Within HSE06+SOC, valence-band holes in scandium oxide chloride [#59] is found to have a S at carrier concentration 1e+18 cm⁻³ and T = 900 K of 856 uV/K, a S at carrier concentration 1e+19 cm⁻³ and T = 900 K of 658 uV/K, a S at carrier concentration 1e+20 cm⁻³ and T = 900 K of 460 uV/K and a S at carrier concentration 1e+21 cm⁻³ and T = 900 K of 266 uV/K.
AgLaBaTe2Se [#63] (300 K) was studied in r2SCAN+rVV10, where its a-axis lattice thermal conductivity equals 2.2 W m-1 K-1, its lattice thermal conductivity along the b axis equals 1.4 W m-1 K-1 and its κL along c equals 1.6 W m-1 K-1.
Tb4Na5Si4O16F [#82] was studied in r²SCAN (remark: without LO-TO splitting), where its highest phonon wavenumber at q = 0 (without LO–TO splitting) equals 975 1/cm.
Valence-band holes in CuPt-ordered GaAs0.5P0.5 was studied in r2SCAN+SOC, where its S at carrier concentration 1e+18 cm⁻³ and T = 300 K equals 393 uV/K, its S at carrier concentration 1e+19 cm⁻³ and T = 300 K equals 220 uV/K, its S at carrier concentration 1e+20 cm⁻³ and T = 300 K equals 104 uV/K and its S at carrier concentration 1e+21 cm⁻³ and T = 300 K equals 40 uV/K.
Within r²SCAN, pentavanadium trisilicide [#140] (300 K) is found to have a median free path of the heat carriers of 43 nm, a median group velocity of heat-carrying phonons of 4.2 km s⁻¹ and a τ_median of heat-conducting phonons of 9.8 ps.
Within HSE06+SOC, electrons in ThOSe [P4/nmm] is found to have a maximum power factor divided by relaxation time at room temperature of 3.1 ×10¹⁰ W/(m K² s), a maximum power factor divided by relaxation time at 600 K of 8.5 ×10¹⁰ W/(m K² s) and a maximum power factor divided by relaxation time at 900 K of 15 ×10¹⁰ W/(m K² s).
Within HSE06+SOC, valence-band holes in PdAg2O2 [#71] is found to have a S at carrier concentration 1e+18 cm⁻³ and T = 900 K of 685 uV/K, a S at carrier concentration 1e+19 cm⁻³ and T = 900 K of 548 uV/K, a S at carrier concentration 1e+20 cm⁻³ and T = 900 K of 353 uV/K and a S at carrier concentration 1e+21 cm⁻³ and T = 900 K of 178 uV/K.
Within r2SCAN+rVV10, Pt3P2S8 [P-3m1] (remark: without LO-TO splitting) is found to have a highest phonon wavenumber at q = 0 (without LO–TO splitting) of 732 1/cm.